DFT-r2SCAN run on SrCu3Sb2 (C2/m) finished: mean atomic volume = 21 A^3/atom
DFT-r2SCAN run on W2Fe3P (P63/mmc) finished: unsigned on-site spin magnetic moment (Fe, w/ SOC) = 2.49 Bohr magnetons